First-principles data

Task: estimate the r²SCAN+U and HSE06 result for YCrO4 (space group #98).
Answer: electronic permittivity 4.04, ionic permittivity 9.55, refractive index 2.01, birefringence 0.216, reflectance below the gap 0.113 and electronic polarisability 9.50 Å³ per formula unit

Q: What does hybrid DFT (HSE06) give for Mo3Te2Se4 (space group #187)?
A: The electronic permittivity is 13.1, the refractive index is 3.62, the birefringence is 1.604, the reflectance below the gap is 0.321 and the electronic polarisability is 39.4 Å³ per formula unit.

Task: estimate the DFT (r2SCAN) result for TlHPO3 (space group #14).
Answer: electronic permittivity 3.19, ionic permittivity 11.1, refractive index 1.79, birefringence 0.023, reflectance below the gap 0.080 and electronic polarisability 9.25 Å³ per formula unit

Task: estimate the hybrid DFT (HSE06) result for CaSb2S4 (space group C2).
Answer: electronic permittivity 6.90, refractive index 2.63, birefringence 0.420, reflectance below the gap 0.201 and electronic polarisability 28.0 Å³ per formula unit

Q: What does hybrid DFT (HSE06) give for Ga2Te2Se (space group #9)?
A: The electronic permittivity is 7.78, the refractive index is 2.79, the birefringence is 0.127, the reflectance below the gap is 0.223 and the electronic polarisability is 24.4 Å³ per formula unit.

Task: estimate the hybrid DFT (HSE06) result for tetragonal Ruddlesden–Popper Ca3Mn2O7.
Answer: electronic permittivity 5.50, refractive index 2.34, birefringence 0.047, reflectance below the gap 0.162 and electronic polarisability 19.0 Å³ per formula unit

Q: What does hybrid DFT (HSE06) give for BiCuZrS4 (space group #74)?
A: The electronic permittivity is 9.38, the refractive index is 3.06, the birefringence is 0.095, the reflectance below the gap is 0.258 and the electronic polarisability is 27.5 Å³ per formula unit.

Task: estimate the DFT (r2SCAN) result for Ba4Sb2O9 (space group #176).
Answer: electronic permittivity 3.50, ionic permittivity 11.5, refractive index 1.87, birefringence 0.045, reflectance below the gap 0.092 and electronic polarisability 28.8 Å³ per formula unit

Q: What does DFT (r2SCAN) give for BaSrSnO4 (space group Cmcm) (remark: has imaginary modes)?
A: The electronic permittivity is 3.83, the refractive index is 1.96, the birefringence is 0.028, the reflectance below the gap is 0.105, the electronic polarisability is 12.7 Å³ per formula unit and the highest polar longitudinal frequency is 753 cm-1.

Q: What does hybrid DFT (HSE06) give for Al8SiO14 (space group #26)?
A: The electronic permittivity is 2.59, the refractive index is 1.61, the birefringence is 0.029, the reflectance below the gap is 0.055 and the electronic polarisability is 21.5 Å³ per formula unit.

Task: estimate the DFT (r2SCAN) result for Y2Pd2O5 (space group #84).
Answer: electronic permittivity 6.51, ionic permittivity 10.9, refractive index 2.55, birefringence 0.396, reflectance below the gap 0.191 and electronic polarisability 17.3 Å³ per formula unit

Task: estimate the hybrid DFT (HSE06) result for La3WO6(BO3) (space group #173).
Answer: electronic permittivity 3.95, refractive index 1.99, birefringence 0.021, reflectance below the gap 0.109 and electronic polarisability 22.5 Å³ per formula unit

Task: estimate the hybrid DFT (HSE06) result for BaCaTiO4 (space group #11).
Answer: electronic permittivity 3.21, refractive index 1.79, birefringence 0.059, reflectance below the gap 0.081 and electronic polarisability 11.9 Å³ per formula unit

Q: What does r²SCAN and r²SCAN+rVV10 give for Sr2AlGeP (space group #11)?
A: The electronic permittivity is 11.8, the ionic permittivity is 7.80, the refractive index is 3.44, the birefringence is 0.814, the reflectance below the gap is 0.302 and the electronic polarisability is 26.5 Å³ per formula unit.

Task: estimate the hybrid DFT (HSE06) result for CoRe2O8 (space group #164).
Answer: electronic permittivity 3.12, refractive index 1.77, birefringence 0.086, reflectance below the gap 0.077 and electronic polarisability 16.7 Å³ per formula unit

Q: What does hybrid DFT (HSE06) give for PtF4 (space group #43)?
A: The electronic permittivity is 3.06, the refractive index is 1.75, the birefringence is 0.169, the reflectance below the gap is 0.074 and the electronic polarisability is 6.19 Å³ per formula unit.

Q: What does hybrid DFT (HSE06) give for CdAlSbTe (space group #160)?
A: The electronic permittivity is 8.62, the refractive index is 2.94, the birefringence is 0.043, the reflectance below the gap is 0.242 and the electronic polarisability is 21.6 Å³ per formula unit.

Q: What does DFT (r2SCAN) give for BiGaO3 (space group #161)?
A: The electronic permittivity is 5.51, the ionic permittivity is 32.4, the refractive index is 2.35, the birefringence is 0.066, the reflectance below the gap is 0.162 and the electronic polarisability is 8.69 Å³ per formula unit.

Task: estimate the hybrid DFT (HSE06) result for Ca3TeS2 (space group #164).
Answer: electronic permittivity 5.04, refractive index 2.24, birefringence 0.035, reflectance below the gap 0.147 and electronic polarisability 21.1 Å³ per formula unit

Task: estimate the hybrid DFT (HSE06) result for Ca4Al3CrSiBO14 (space group #1).
Answer: electronic permittivity 2.96, refractive index 1.72, birefringence 0.016, reflectance below the gap 0.070 and electronic polarisability 27.4 Å³ per formula unit

Q: What does hybrid DFT (HSE06) give for PdSnF6 (space group R-3)?
A: The electronic permittivity is 2.42, the refractive index is 1.56, the birefringence is 0.033, the reflectance below the gap is 0.047 and the electronic polarisability is 8.67 Å³ per formula unit.

Q: What does r²SCAN and HSE06 give for SrCoOSe (space group #186)?
A: The electronic permittivity is 4.82, the ionic permittivity is 4.18, the refractive index is 2.20, the birefringence is 0.187, the reflectance below the gap is 0.140 and the electronic polarisability is 10.7 Å³ per formula unit.

Q: What does r²SCAN+U and HSE06 give for Y2MnSbO7 (space group Imma)?
A: The electronic permittivity is 4.24, the ionic permittivity is 13.7, the refractive index is 2.06, the birefringence is 0.156, the reflectance below the gap is 0.120 and the electronic polarisability is 16.6 Å³ per formula unit.

Q: What does hybrid DFT (HSE06) give for K2PdO2 (space group Immm)?
A: The electronic permittivity is 3.77, the refractive index is 1.94, the birefringence is 0.450, the reflectance below the gap is 0.102 and the electronic polarisability is 9.22 Å³ per formula unit.

Q: What does hybrid DFT (HSE06) give for Ni2MnF6 (space group #162)?
A: The electronic permittivity is 2.42, the refractive index is 1.56, the birefringence is 0.034, the reflectance below the gap is 0.047 and the electronic polarisability is 8.06 Å³ per formula unit.

Task: estimate the hybrid DFT (HSE06) result for Sr3Co2NbO9 (space group #5).
Answer: electronic permittivity 8.26, refractive index 2.87, birefringence 1.149, reflectance below the gap 0.234 and electronic polarisability 30.7 Å³ per formula unit

Q: What does hybrid DFT (HSE06) give for YCuOSe (space group #129)?
A: The electronic permittivity is 6.47, the refractive index is 2.54, the birefringence is 0.183, the reflectance below the gap is 0.190 and the electronic polarisability is 10.1 Å³ per formula unit.

Task: estimate the hybrid DFT (HSE06) result for K4Zr5O12 (space group #164).
Answer: electronic permittivity 3.63, refractive index 1.90, birefringence 0.028, reflectance below the gap 0.097 and electronic polarisability 34.3 Å³ per formula unit

Task: estimate the DFT (r2SCAN) result for SnGeO4 (space group #65).
Answer: electronic permittivity 4.14, ionic permittivity 8.39, refractive index 2.04, birefringence 0.083, reflectance below the gap 0.116 and electronic polarisability 7.82 Å³ per formula unit

Task: estimate the r²SCAN+U and HSE06 result for BaCrAsO6 (space group #149).
Answer: electronic permittivity 4.27, ionic permittivity 9.83, refractive index 2.07, birefringence 0.332, reflectance below the gap 0.121 and electronic polarisability 15.2 Å³ per formula unit

Q: What does DFT (r2SCAN) give for Zn2Te3O8 (space group C2/c)?
A: The electronic permittivity is 4.06, the ionic permittivity is 12.9, the refractive index is 2.02, the birefringence is 0.251, the reflectance below the gap is 0.113 and the electronic polarisability is 23.2 Å³ per formula unit.

Q: What does hybrid DFT (HSE06) give for paracostibite (CoSbS)?
A: The electronic permittivity is 16.2, the refractive index is 4.03, the birefringence is 0.164, the reflectance below the gap is 0.363 and the electronic polarisability is 10.1 Å³ per formula unit.